compound	space group	system	method	computed band gap [eV]
NbZrHf$_{2}$O$_{8}$	Pmm2, orthorhombic	-2% biaxial strain parallel to (001)	revPBE	0.00